1. C₈H₁₃BaCoNO₁₀ (P1̄): r2SCAN+U+rVV10 barium 5p occupation number per atom 6.0, Ba 5p-band center vs. VBM (occupied states) -11.07 eV, cobalt 3d occupation number per atom 7.2, Co 3d-band center vs. VBM (occupied states) -2.34 eV, carbon 2p occupation number per atom 2.4, C 2p-band center vs. VBM (occupied states) -5.96 eV
2. Ga2 Mn1 O8 Te1 (Cmmm): r2SCAN+U manganese 3d occupation number per atom 4.7, Mn 3d-band center vs. VBM (occupied states) -4.26 eV, gallium 4s occupation number per atom 0.5, Ga 4s-band center vs. VBM (occupied states) -6.30 eV, gallium 4p occupation number per atom 0.7, Ga 4p-band center vs. VBM (occupied states) -4.32 eV
3. ScPd5In4 (P4/mmm): r2SCAN meta-GGA scandium 3d occupation number per atom 1.7, occupied Sc 3d band center relative to the Fermi level -2.52 eV, palladium 4d occupation number per atom 9.4, occupied Pd 4d band center relative to the Fermi level -3.37 eV, indium 5s occupation number per atom 1.0, occupied In 5s band center relative to the Fermi level -6.61 eV
4. molybdenite (molybdenum disulfide) (P6₃/mmc): r2SCAN+rVV10 molybdenum 4d occupation number per atom 5.1, Mo 4d-band center vs. VBM (occupied states) -3.70 eV, sulfur 3p occupation number per atom 4.3, S 3p-band center vs. VBM (occupied states) -3.94 eV